First-principles data

[r2SCAN ΔSCF on r2SCAN+rVV10 geometries] bare TiSi₂ (001) substrate (C54 phase), surface Ti atom (bonded to 8 Si, and to Cl of the adsorbate; 0.1 Å above the adsorbate-free surface's top heavy atom; one of 2 alike) beside reacted PCl3 (split into P (on Si and Ti) and 3 × Cl (on Ti)), coverage 0.64 per nm² (remark: its lab check passed, but had no case like this; the thin slab distorts; the surface is metastable, as it has a lower form; its calibration, in a metal, may not carry over; other products may be lower): EB(Ti 2p3/2) (EF = 0, calibrated to one experimental line) = 454.24 eV
[harmonic transition-state theory on r2SCAN+rVV10//rev-vdW-DF2] reaction CHC* → CH* + C* on Al-terminated D023-ZrAl3(110) (remark: the same calculation in rev-vdW-DF2 missed its lab check on barriers; the saddle has no imaginary mode on a rigid slab): log10 of the rate constant of the forward reaction in s⁻¹ at 200 °C = -0.6, log10 of the rate constant of the forward reaction in s⁻¹ at 300 °C = 1.8, log10 of the rate constant of the forward reaction in s⁻¹ at 400 °C = 3.5, log10 of the reverse rate constant in s⁻¹ at 300 °C, per site at unit coverages = -0.7